First-principles data

CrI₄Li₂ (space group C2/m) by HSE06 hybrid DFT → magnetization M 0.00 Bohr magnetons per atom
CoSc₂Sn (space group P4/mmm) by r2SCAN meta-GGA (remark: doubtful: it relaxed to a cell whose proportions differ from the given one's by over 8%) → magnetization M 0.31 Bohr magnetons per atom
Cr₄InNiSe₈ (space group F4̄3m) by DFT (PBEsol) (remark: doubtful) → magnetization M 0.77 Bohr magnetons per atom
cubic perovskite Cl₃KMn, biaxially strained by -3% in the (111) plane, cell otherwise fixed by HSE06 hybrid DFT → magnetization M 0.00 Bohr magnetons per atom
CoPd₃ (space group Cmmm) by LDA+SOC → magnetization M 0.73 Bohr magnetons per atom; vs measured: CoPd3 (phase not stated): saturation moment per atom 0.85 μB (extrapolated to 0 K and infinite field, magnetic induction)
TlNiRhCl6 (space group P-31m) by rev-vdW-DF2 → magnetization M 0.22 Bohr magnetons per atom
Ni₄Pt₃ (space group Immm), AFM stacking of FM (110) layers by r2SCAN meta-GGA → magnetization M 0.00 Bohr magnetons per atom
AuNi₂Zn (space group P4/mmm) by HSE06 hybrid DFT (remark: doubtful: the cell isn't fully relaxed) → magnetization M 0.25 Bohr magnetons per atom
CsMnSb (space group P4/nmm) by DFT-LDA → magnetization M 0.00 Bohr magnetons per atom
Cu₃FePd₃Pt (space group Pmm2) by r2SCAN meta-GGA → magnetization M 0.53 Bohr magnetons per atom
Al₅Fe₆Ga (space group Cmmm), ferromagnetically ordered by vdW-DF-C09 → magnetization M 0.34 Bohr magnetons per atom
Br₂Cl₄KMoRb (space group C2) by HSE06 hybrid DFT → magnetization M 0.22 Bohr magnetons per atom
NpZn₃ (space group Pm3̄m) by HSE06 hybrid DFT (remark: not the ground state) → magnetization M 0.00 Bohr magnetons per atom
CoMn₄Ta₅ (space group P4/mmm) by HSE06 hybrid DFT → magnetization M 0.19 Bohr magnetons per atom
Co3Al2 (space group R-3m), -0.8% uniaxial strain along [0001] by r2SCAN meta-GGA → magnetization M 0.68 Bohr magnetons per atom
GdAg2In (space group Fm-3m) by DFT (PBEsol) → magnetization M 1.78 Bohr magnetons per atom
FeNiPt₆ (space group I4/mmm) by rSCAN → magnetization M 0.82 Bohr magnetons per atom
Ag₂FeS₄Sn (space group Fmm2), ε_biax = +2% in the (001) plane by r2SCAN meta-GGA → magnetization M 0.00 Bohr magnetons per atom
PbFe2ZrO6 (space group R32) by r2SCAN meta-GGA → magnetization M 1.00 Bohr magnetons per atom
CoCu₃Ni₁₂ (space group P4/mmm) by DFT-LDA → magnetization M 0.49 Bohr magnetons per atom
AlMnPdPt (space group F4̄3m), pressure: 4 GPa by DFT-LDA → magnetization M 0.99 Bohr magnetons per atom
BiCl₆Cr (space group C2), up-up-down spin configuration by rVV10 → magnetization M 0.12 Bohr magnetons per atom
Ni₂P₂U (space group I4/mmm) by DFT (PBEsol) → magnetization M 0.33 Bohr magnetons per atom
CoFe₆NiPt₂ (space group P4mm), pressure: 5 GPa by r2SCAN meta-GGA → magnetization M 2.10 Bohr magnetons per atom